formula  symmetry  case  theory  remark  result
4H-silicon carbide  P6$_3$mc, no. 186  Mn$_{Si}$ center, 4H polytype, charge 0, spin 3/2, on the hexagonal site of Si, about C3v symmetry, nucleus: Mn with 4 C at 1.96 to 2.00 Å, part of the defect and with the most spin  DD-PBE0 on HSE06 geometries  not checked against measurements; may be spin-contaminated  nuclear quadrupole coupling constant of ⁵⁵Mn -91.6 MHz
silicon-I  -  nearest-neighbor B$_{Si}$–Mn$_{i}$ pair, charge 0, spin 2, about Cs symmetry, nucleus: Mn with 1 B at 2.25 Å and 9 Si at 2.41 to 2.81 Å, part of the defect and with the most spin  HSE  not checked against measurements  nuclear quadrupole coupling constant of ⁵⁵Mn -31.9 MHz; η$_{EFG}$ 0.23